| crystal | symmetry | method | result |
|---|---|---|---|
| LuAuGe | P6$_3$mc, hexagonal | DFT (PBEsol) | phonon-limited resistivity along the most conductive direction at room temperature 55.93 μΩ·cm; resistivity anisotropy ρ$_{max}$/ρ$_{min}$ 2.33; resistivity due to phonon scattering at 77 K, calculated with Ziman's formula 14.23 μΩ·cm; phonon-limited temperature coefficient of resistivity α (300 K) 0.35 % per K; electron momentum relaxation time at room temperature (Drude model) 24.8 fs; PBEsol plasma energy 1.69 eV |
| ThSnSe | I4/mmm, tetragonal | DFT (PBEsol) | phonon-limited resistivity along the most conductive direction at room temperature 8.44 μΩ·cm; resistivity anisotropy ρ$_{max}$/ρ$_{min}$ 16.62; resistivity due to phonon scattering at 77 K, calculated with Ziman's formula 2.21 μΩ·cm; phonon-limited temperature coefficient of resistivity α (300 K) 0.35 % per K; electron momentum relaxation time at room temperature (Drude model) 20.3 fs; PBEsol plasma energy 4.43 eV |
| SrRhSi | P4/nmm, tetragonal | DFT (r2SCAN) | phonon-limited resistivity along the most conductive direction at room temperature 16.58 μΩ·cm; resistivity anisotropy ρ$_{max}$/ρ$_{min}$ 1.36; electrical resistivity due to phonon scattering at 77 K, calculated with Ziman's formula and the r2SCAN functional 3.12 μΩ·cm; phonon-limited temperature coefficient of resistivity α (r2SCAN, 300 K) 0.37 % per K; τ$_{Drude}$ (300 K, r2SCAN) 20.1 fs; Drude plasma frequency calculated with r2SCAN 3.48 eV |
| ScNbB$_4$ | P6/mmm, hexagonal | DFT (PBEsol) | phonon-limited resistivity along the most conductive direction at room temperature 6.74 μΩ·cm; resistivity anisotropy ρ$_{max}$/ρ$_{min}$ 1.87; resistivity due to phonon scattering at 77 K, calculated with Ziman's formula 0.33 μΩ·cm; phonon-limited temperature coefficient of resistivity α (300 K) 0.533 % per K; electron momentum relaxation time at room temperature (Drude model) 32.9 fs; PBEsol plasma energy 4.32 eV |
| SrAg$_2$Ge$_2$ | I4/mmm, tetragonal | DFT (PBEsol) | phonon-limited resistivity along the most conductive direction at room temperature 8.16 μΩ·cm; resistivity anisotropy ρ$_{max}$/ρ$_{min}$ 1.89; resistivity due to phonon scattering at 77 K, calculated with Ziman's formula 2.19 μΩ·cm; phonon-limited temperature coefficient of resistivity α (300 K) 0.352 % per K; electron momentum relaxation time at room temperature (Drude model) 13.7 fs; PBEsol plasma energy 5.48 eV |
| CaPdAl | Cmcm, orthorhombic | DFT (r2SCAN) | phonon-limited resistivity along the most conductive direction at room temperature 8.07 μΩ·cm; resistivity anisotropy ρ$_{max}$/ρ$_{min}$ 5.49; electrical resistivity due to phonon scattering at 77 K, calculated with Ziman's formula and the r2SCAN functional 2.44 μΩ·cm; phonon-limited temperature coefficient of resistivity α (r2SCAN, 300 K) 0.36 % per K; τ$_{Drude}$ (300 K, r2SCAN) 12.3 fs; Drude plasma frequency calculated with r2SCAN 5.12 eV |
| LaCeSi$_4$ | P6/mmm, hexagonal | DFT (PBEsol) | phonon-limited resistivity along the most conductive direction at room temperature 23.52 μΩ·cm; resistivity anisotropy ρ$_{max}$/ρ$_{min}$ 2.04; resistivity due to phonon scattering at 77 K, calculated with Ziman's formula 3.68 μΩ·cm; phonon-limited temperature coefficient of resistivity α (300 K) 0.39 % per K; electron momentum relaxation time at room temperature (Drude model) 11.0 fs; PBEsol plasma energy 3.96 eV |
| MAX-phase Hf$_2$SnN | - | DFT (PBEsol) | phonon-limited resistivity along the most conductive direction at room temperature 11.76 μΩ·cm; resistivity anisotropy ρ$_{max}$/ρ$_{min}$ 3.12; resistivity due to phonon scattering at 77 K, calculated with Ziman's formula 2.29 μΩ·cm; phonon-limited temperature coefficient of resistivity α (300 K) 0.39 % per K; electron momentum relaxation time at room temperature (Drude model) 10.4 fs; PBEsol plasma energy 5.57 eV |
| LuSbTe | P4/nmm, tetragonal | DFT (PBEsol) | phonon-limited resistivity along the most conductive direction at room temperature 14.37 μΩ·cm; resistivity anisotropy ρ$_{max}$/ρ$_{min}$ 10.11; resistivity due to phonon scattering at 77 K, calculated with Ziman's formula 3.89 μΩ·cm; phonon-limited temperature coefficient of resistivity α (300 K) 0.349 % per K; electron momentum relaxation time at room temperature (Drude model) 13.4 fs; PBEsol plasma energy 4.22 eV |
| LaLuCd2In2 | P3m1 | DFT (PBEsol) | phonon-limited resistivity along the most conductive direction at room temperature 21.30 μΩ·cm; resistivity anisotropy ρ$_{max}$/ρ$_{min}$ 3.30; resistivity due to phonon scattering at 77 K, calculated with Ziman's formula 5.78 μΩ·cm; phonon-limited temperature coefficient of resistivity α (300 K) 0.34 % per K; electron momentum relaxation time at room temperature (Drude model) 34.4 fs; PBEsol plasma energy 2.27 eV |
| Hf$_3$HgB$_4$ | P$\bar{6}$m2, hexagonal | DFT (r2SCAN) | phonon-limited resistivity along the most conductive direction at room temperature 7.22 μΩ·cm; resistivity anisotropy ρ$_{max}$/ρ$_{min}$ 8.73; electrical resistivity due to phonon scattering at 77 K, calculated with Ziman's formula and the r2SCAN functional 1.58 μΩ·cm; phonon-limited temperature coefficient of resistivity α (r2SCAN, 300 K) 0.397 % per K; τ$_{Drude}$ (300 K, r2SCAN) 24.8 fs; Drude plasma frequency calculated with r2SCAN 4.39 eV |
| Mg$_7$Bi | P$\bar{6}$m2, hexagonal | DFT (r2SCAN) | phonon-limited resistivity along the most conductive direction at room temperature 17.03 μΩ·cm |
| ScPd$_5$H$_4$ | C2, monoclinic | DFT (PBEsol) | phonon-limited resistivity along the most conductive direction at room temperature 14.55 μΩ·cm; resistivity anisotropy ρ$_{max}$/ρ$_{min}$ 2.08; resistivity due to phonon scattering at 77 K, calculated with Ziman's formula 3.62 μΩ·cm; phonon-limited temperature coefficient of resistivity α (300 K) 0.399 % per K; electron momentum relaxation time at room temperature (Drude model) 18.1 fs; PBEsol plasma energy 3.68 eV |
| CsYHg4 | P6/mmm | DFT (PBEsol) | phonon-limited resistivity along the most conductive direction at room temperature 59.09 μΩ·cm; resistivity anisotropy ρ$_{max}$/ρ$_{min}$ 5.68; resistivity due to phonon scattering at 77 K, calculated with Ziman's formula 19.00 μΩ·cm; phonon-limited temperature coefficient of resistivity α (300 K) 0.34 % per K; electron momentum relaxation time at room temperature (Drude model) 6.2 fs; PBEsol plasma energy 3.12 eV |
| Sc$_2$IrH$_2$ | I4/mmm, tetragonal | DFT (PBEsol) | phonon-limited resistivity along the most conductive direction at room temperature 8.91 μΩ·cm; resistivity anisotropy ρ$_{max}$/ρ$_{min}$ 1.16; resistivity due to phonon scattering at 77 K, calculated with Ziman's formula 1.03 μΩ·cm; phonon-limited temperature coefficient of resistivity α (300 K) 0.423 % per K; electron momentum relaxation time at room temperature (Drude model) 31.0 fs; PBEsol plasma energy 4.01 eV |
| Li$_4$MgInSn$_4$ | P4/mmm, tetragonal | DFT (r2SCAN) | phonon-limited resistivity along the most conductive direction at room temperature 9.27 μΩ·cm; resistivity anisotropy ρ$_{max}$/ρ$_{min}$ 2.79; electrical resistivity due to phonon scattering at 77 K, calculated with Ziman's formula and the r2SCAN functional 2.33 μΩ·cm; phonon-limited temperature coefficient of resistivity α (r2SCAN, 300 K) 0.35 % per K; τ$_{Drude}$ (300 K, r2SCAN) 7.2 fs; Drude plasma frequency calculated with r2SCAN 7.57 eV |
| Pd$_3$AuTl$_2$Se | P4/nmm, tetragonal | DFT (r2SCAN) | phonon-limited resistivity along the most conductive direction at room temperature 51.14 μΩ·cm; resistivity anisotropy ρ$_{max}$/ρ$_{min}$ 12.45; electrical resistivity due to phonon scattering at 77 K, calculated with Ziman's formula and the r2SCAN functional 15.93 μΩ·cm; phonon-limited temperature coefficient of resistivity α (r2SCAN, 300 K) 0.342 % per K; τ$_{Drude}$ (300 K, r2SCAN) 8.1 fs; Drude plasma frequency calculated with r2SCAN 2.85 eV |
| SrNiN | P42/mmc | DFT (PBEsol) | phonon-limited resistivity along the most conductive direction at room temperature 3.22 μΩ·cm; resistivity anisotropy ρ$_{max}$/ρ$_{min}$ 33.08; resistivity due to phonon scattering at 77 K, calculated with Ziman's formula 0.51 μΩ·cm; phonon-limited temperature coefficient of resistivity α (300 K) 0.44 % per K; electron momentum relaxation time at room temperature (Drude model) 73.3 fs; PBEsol plasma energy 3.75 eV |
| L12 MgAg$_3$ | - | DFT (PBEsol) | phonon-limited resistivity along the most conductive direction at room temperature 2.96 μΩ·cm; resistivity anisotropy ρ$_{max}$/ρ$_{min}$ 1.00; resistivity of a square wire of width 8 nm at room temperature 12.6 μΩ·cm |
| GaHf$_2$GeTe$_2$ | P$\bar{4}$m2, tetragonal | DFT (PBEsol) | phonon-limited resistivity along the most conductive direction at room temperature 13.87 μΩ·cm; resistivity anisotropy ρ$_{max}$/ρ$_{min}$ 4.68; resistivity due to phonon scattering at 77 K, calculated with Ziman's formula 2.95 μΩ·cm; phonon-limited temperature coefficient of resistivity α (300 K) 0.36 % per K; electron momentum relaxation time at room temperature (Drude model) 19.3 fs; PBEsol plasma energy 3.67 eV |
| Y$_2$RuIn | P4/mmm, tetragonal | DFT (PBEsol) | phonon-limited resistivity along the most conductive direction at room temperature 15.33 μΩ·cm; resistivity anisotropy ρ$_{max}$/ρ$_{min}$ 1.64; resistivity due to phonon scattering at 77 K, calculated with Ziman's formula 4.14 μΩ·cm; phonon-limited temperature coefficient of resistivity α (300 K) 0.35 % per K; electron momentum relaxation time at room temperature (Drude model) 12.7 fs; PBEsol plasma energy 4.30 eV |
| ZrZnGe | I4/mmm, tetragonal | DFT (r2SCAN) | phonon-limited resistivity along the most conductive direction at room temperature 23.87 μΩ·cm; resistivity anisotropy ρ$_{max}$/ρ$_{min}$ 2.04; electrical resistivity due to phonon scattering at 77 K, calculated with Ziman's formula and the r2SCAN functional 4.04 μΩ·cm; phonon-limited temperature coefficient of resistivity α (r2SCAN, 300 K) 0.367 % per K; τ$_{Drude}$ (300 K, r2SCAN) 9.8 fs; Drude plasma frequency calculated with r2SCAN 4.17 eV |
| NbGa2Al | I-4m2 | DFT (PBEsol) | phonon-limited resistivity along the most conductive direction at room temperature 19.91 μΩ·cm; resistivity anisotropy ρ$_{max}$/ρ$_{min}$ 1.14; resistivity due to phonon scattering at 77 K, calculated with Ziman's formula 2.23 μΩ·cm; phonon-limited temperature coefficient of resistivity α (300 K) 0.39 % per K; electron momentum relaxation time at room temperature (Drude model) 54.3 fs; PBEsol plasma energy 2.08 eV |
| NaRuAs | P4/nmm | DFT (PBEsol) | phonon-limited resistivity along the most conductive direction at room temperature 15.94 μΩ·cm; resistivity anisotropy ρ$_{max}$/ρ$_{min}$ 26.80; resistivity due to phonon scattering at 77 K, calculated with Ziman's formula 3.61 μΩ·cm; phonon-limited temperature coefficient of resistivity α (300 K) 0.36 % per K; electron momentum relaxation time at room temperature (Drude model) 25.9 fs; PBEsol plasma energy 2.83 eV |